1. B4OsPu (010) (space group Cmmm), 9.4-Å-thick slab: DFT-HSE06 (remark: not the ground state) magnetic moment per atom 0.72 μ_B/atom
2. L12 CrNi3: DFT-PBEsol magnetic moment per atom 0.54 μ_B/atom